formula  case  theory  remark  log10 of the upper limit to the high-pressure-limit rate constant (s⁻¹) at 200 °C  log10 of the upper limit to the high-pressure-limit rate constant (s⁻¹) at 300 °C  log10 of the upper limit to the high-pressure-limit rate constant (s⁻¹) at 400 °C
gas-phase reaction LuEt3 → LuEt2 + Et  -  a collision-limit estimate on ωB97M(2)//PBE0-D3(BJ)  not checked against measurements  -8.9  -3.8  -0.2
gas-phase reaction Mo(CO)5(OH2) → Mo(CO)5 + H2O  -  a collision-limit estimate on ωB97M-V//PBE0-D3(BJ)  not checked against measurements  8.1  9.5  10.5
gas-phase reaction InCl2(NSi2H6) → InCl2 + NSi2H6  NSi2H6: disilylamido  a collision-limit estimate on r²SCAN-D4//PBE0-D3(BJ)  not checked against measurements  -11.8  -6.3  -2.5
gas-phase reaction GaCl2(NSi2H6) → GaCl2 + NSi2H6  NSi2H6: disilylamido  a collision-limit estimate on CCSD(T)//PBE0-D3(BJ)  not checked against measurements  -24.2  -16.5  -11.2
gas-phase reaction SiH3(iBu) → SiH3 + iBu  -  a collision-limit estimate on ωB97M(2)//PBE0-D3(BJ)  not checked against measurements  -20.9  -13.9  -9.0
gas-phase reaction Bi(OH)3 → Bi(OH)2 + OH  -  a collision-limit estimate on r²SCAN-D4//PBE0-D3(BJ)  not checked against measurements  -17.6  -11.3  -7.0
gas-phase reaction InH2(NHtBu) → InH2 + NHtBu  -  a collision-limit estimate on PBE0-D3(BJ)  not checked against measurements  -12.5  -7.0  -3.2
the gas-phase reaction Sn(vinyl)4 → Sn(vinyl)3 + vinyl  -  a collision-limit estimate on CCSD(T)//PBE0-D3(BJ)  not checked against measurements  -16.4  -10.2  -5.9
gas-phase reaction NbCl5(NCMe) → NbCl5 + MeCN  NCMe: acetonitrile  a collision-limit estimate on r²SCAN-D4//PBE0-D3(BJ)  not checked against measurements  9.2  10.5  11.4
the gas-phase reaction TeH(CF3) → TeH + CF3  -  a collision-limit estimate on PBE0-D3(BJ)  not checked against measurements; spin-orbit coupling is treated only roughly  -5.1  -1.3  1.4
the gas-phase reaction SiH2(NH2Me) → SiH2 + MeNH2  -  a collision-limit estimate on PBE0-D3(BJ)  not checked against measurements  1.9  4.6  6.5
gas-phase reaction ZnMe(Me-amd) → ZnMe + Me-amd  Me-amd: N,N'-dimethylacetamidinato  a collision-limit estimate on CCSD(T)//PBE0-D3(BJ)  not checked against measurements; the program warned about an electronic state  -25.7  -18.0  -12.6